formula & symmetry & case & theory & on-site IFC of Sn (isotropic) [eV/Å²] \\
\hline
3C-SiC & F-43m & Sn on C's site, charge +3, 3 unpaired electrons & DFT (r2SCAN) & 18.1 \\